1. solid molybdenum formation via MoCl4(g) + 2/3 B2H6(g) → Mo(s) + 4/3 BCl3(g) + 2 H2(g): ωB97M-V with measured sublimation enthalpies (remark: this method missed its lab check) reaction enthalpy ΔH at T = 298 K -2.48 eV
2. reaction Ti(CH3)Cl3(g) + 13/2 [AlH(CH3)2]2(g) → Al3Ti(s) + 7 Al(CH3)3(g) + 3 Al(CH3)2Cl(g) + 13/2 H2(g): ωB97M-V with measured sublimation enthalpies and rev-vdW-DF2's formation energy of the solid (remark: this method missed its lab check) reaction enthalpy ΔH at T = 298 K 1.45 eV
3. reaction Ni(tmeda)Cl2(g) + Si2H6(g) → NiSi(s) + tmeda(g) + SiCl2(g) + 3 H2(g), tmeda: tetramethylethylenediamine: ωB97M-V with measured sublimation enthalpies and rev-vdW-DF2's formation energy of the solid (remark: this method missed its lab check) reaction enthalpy ΔH at T = 298 K -0.35 eV
4. reaction 13/2 [Al(N(CH3)2)3]2(g) + 12 Ti(CH3)Cl3(g) → Ti3Al(s) + 12 Al(N(CH3)2)2(CH3)(g) + 9 TiCl4(g) + 15/2 HN(CH3)2(g) + 15/2 CH3NCH2(g): ωB97M(2) with measured sublimation enthalpies and rev-vdW-DF2's formation energy of the solid (remark: the same calculation in ωB97M-V missed its lab check) reaction enthalpy ΔH at T = 298 K 23.15 eV